Computed values

LuTaN2 (space group P63/mmc, #194)
functional: r2SCAN meta-GGA
bulk modulus: 273 GPa

Zr2Nb2FeCo (space group P4212, #90)
functional: PET-OMat-S (machine-learned potential)
bulk modulus: 140 GPa

ZrCuAl (space group Imma, #74)
functional: DFT (PBEsol)
bulk modulus: 130 GPa

Sr4CaHg (space group P4/mmm, #123)
functional: r2SCAN meta-GGA
bulk modulus: 17 GPa

Ta2Nb3 (space group I4/mmm)
functional: HSE06 hybrid DFT
bulk modulus: 190 GPa

GaGdO3 (space group Cmcm)
functional: SevenNet-0 (machine-learned potential)
bulk modulus: 170 GPa

Mg3TaS4 (space group Cmmm)
functional: MACE-MPA-0 (machine-learned potential)
bulk modulus: 92 GPa

AgCu2Cl4 (space group P-42m)
functional: PET-MAD-S 1.6 (machine-learned potential)
bulk modulus: 22 GPa

Nb2VW (space group P4/mmm, #123)
functional: DFT (PBEsol)
bulk modulus: 213 GPa

Cu4PdSn (space group C2, #5)
functional: MACE-MPA-0 (machine-learned potential)
bulk modulus: 123 GPa

cristobalite-type PNO (space group I212121, #24)
functional: r2SCAN meta-GGA
bulk modulus: 58 GPa
measured: PNO (cristobalite-type, I-42d): bulk modulus = 83 GPa (298 K, nonhydrostatic compression, Birch-Murnaghan fit spanning a subtle transition at 12-20 GPa, synchrotron X-ray diffraction)

SrNi2Ga2 (space group I4/mmm, #139)
functional: DFT (PBEsol)
bulk modulus: 68 GPa